## Ge3SiO8 (P3221)
r2SCAN results
formation energy: -2.1 eV per atom